Simulation summary

- ScInAl2O6 (Pmc21): r2SCAN crystal density 5.39 g/cm^3, formation energy with respect to competing phases 30 meV/atom, cohesive energy (E_coh) 6.12 eV/atom
- Ga12Cu3Ir5 (P3m1, trigonal), nonmagnetic calculation: r2SCAN crystal density 10.59 g/cm^3, cohesive energy (E_coh) 4.43 eV/atom, N(EF) 0.257 per eV per atom
- LiRh2Al (Fm-3m): r2SCAN crystal density 7.87 g/cm^3, cohesive energy (E_coh) 4.70 eV/atom, N(EF) 0.493 per eV per atom
- Al6Sc4MgO16 (Cm, monoclinic): r2SCAN crystal density 3.46 g/cm^3, formation energy with respect to competing phases 75 meV/atom, cohesive energy (E_coh) 6.56 eV/atom
- (H3O)8Sn3(XeCl4)Cl20·32H2O (P-1, triclinic), nonmagnetic calculation: r2SCAN+rVV10 crystal density 1.97 g/cm^3, cohesive energy (E_coh) 3.35 eV/atom
- NbInO3 (R3m, rhombohedral): r2SCAN crystal density 6.19 g/cm^3, formation energy with respect to competing phases 179 meV/atom, cohesive energy (E_coh) 5.63 eV/atom
- Ca2BCN (Cmcm): r2SCAN crystal density 2.68 g/cm^3, formation energy with respect to competing phases -43 meV/atom, cohesive energy (E_coh) 5.38 eV/atom
- PbO (P6_3mc, hexagonal): r2SCAN crystal density 8.60 g/cm^3, formation energy with respect to competing phases 271 meV/atom, cohesive energy (E_coh) 3.81 eV/atom [expt.: PbO (phase not stated): density 9.53 g/cm³ (specific gravity; yellow lead oxide, sold as litharge); PbO (red, P4/nmm): cohesive energy 3.4214 eV per atom (0 K)]
- BaRaAs (R3m, rhombohedral): r2SCAN+rVV10 crystal density 4.44 g/cm^3, formation energy with respect to competing phases 84 meV/atom, cohesive energy (E_coh) 3.32 eV/atom, N(EF) 0.50 per eV per atom
- Be3W2Si (P4_332, cubic): r2SCAN crystal density 10.73 g/cm^3, formation energy with respect to competing phases 44 meV/atom, cohesive energy (E_coh) 5.61 eV/atom, N(EF) 0.42 per eV per atom
- BeCO3 (P4122): r2SCAN crystal density 2.27 g/cm^3, formation energy with respect to competing phases -50 meV/atom, cohesive energy (E_coh) 6.05 eV/atom
- Sc3Cu3Sb4 (I-43d): r2SCAN crystal density 6.74 g/cm^3, formation energy with respect to competing phases 49 meV/atom, cohesive energy (E_coh) 4.01 eV/atom
- Al7ZnAg8O16 (R-3m, rhombohedral): r2SCAN crystal density 6.40 g/cm^3, formation energy with respect to competing phases 20 meV/atom, cohesive energy (E_coh) 4.97 eV/atom, N(EF) 0.13 per eV per atom
- RuB (P-6m2): r2SCAN crystal density 9.24 g/cm^3, formation energy with respect to competing phases -58 meV/atom, cohesive energy (E_coh) 6.60 eV/atom, N(EF) 0.25 per eV per atom
- Ti2Ge2SbTe (P4/nmm, tetragonal): r2SCAN crystal density 6.72 g/cm^3, formation energy with respect to competing phases 5 meV/atom, cohesive energy (E_coh) 4.19 eV/atom, N(EF) 0.28 per eV per atom
- ZnPtPd4I (P4/mmm, tetragonal): r2SCAN crystal density 11.05 g/cm^3, formation energy with respect to competing phases 113 meV/atom, cohesive energy (E_coh) 3.71 eV/atom, N(EF) 0.55 per eV per atom